- alpha-Al₂O₃, Hf(Al)–V(O), charge -1, spin 1, about C1 symmetry, nucleus: O with 4 Al at 1.82 to 1.97 Å, 3.15 Å from the atom with the most spin: HSE06 (remark: the ground state is unsure) isotropic ¹⁷O hyperfine coupling a -25.4 MHz, axial ¹⁷O hyperfine coupling b (A∥ = a + 2b) -3.04 MHz, quadrupole coupling eQVzz/h of ¹⁷O 2.20 MHz, field-gradient asymmetry η 0.53, net spin on the atom (in its Voronoi cell) 0.052 electrons, net s spin on the atom (in its PAW sphere) 0.005 electrons